Computed values

* pristine tungsten (110) substrate, surface W atom (bonded to 10 W, and to N of the adsorbate; 0.1 Å above the adsorbate-free surface's top heavy atom; one of 2 alike) beside the adsorbed product of the step SiMe3* → SiMe2* + Me* (earlier: SiMe3(NMe2) dissociates at its bond to NMe2), surface concentration Γ = 0.88 nm⁻²: PBEsol ΔSCF on r²SCAN+rVV10 geometries (remark: its lab check passed, but had no case like this; the product may have lower forms) binding energy E_b of the tungsten 4f7/2 level with respect to the Fermi energy after calibration to one experimental line 31.20 eV, W 4f7/2 binding energy shift relative to the substrate peak -0.19 eV